First-principles data

## monoclinic hafnia (P21/c, no. 14), Y–Zr complex (YHf–ZrHf), charge 0, spin 1/2, about C1 symmetry, nucleus: Hf with 7 O at 2.04 to 2.21 Å, 2.14 Å from the atom with the most spin
r²SCAN on HSE06 geometries results
remark: the isotropic part lacks core polarization
¹⁷⁷Hf isotropic hyperfine parameter a_iso: -16.7 MHz
axial part (A∥ − A_iso)/2 of the ¹⁷⁷Hf hyperfine tensor: -0.65 MHz